First-principles data

Rh (rhodium) (Fm-3m, cubic), freestanding 1.76 nm (111) film, 8-atomic-layer slab, ordered N adsorption on the top side at a coverage of 8 × 10¹⁴ atoms/cm²
functional: r2SCAN meta-GGA
remark: not checked against measurements; magnetic here, unlike the bulk, perhaps spuriously; the adsorbed layer is unstable against desorbing as molecules; for the clean film: the relaxation wasn't fully converged
adsorption energy per N atom (against ½ N2, negative if bound, without zero-point energy): 0.03 eV